Simulation summary

gaseous ReMe⁻, sextet, anion of: methylrhenium by ωB97X-D3(BJ) => Re–C distance 2.187 Å
gaseous ReMe3⁺, quartet, cation of: trimethylrhenium by ωB97X-D3(BJ) => distance from the rhenium centre to a ligand carbon atom 2.019 Å, C–Re–C angle 111 degrees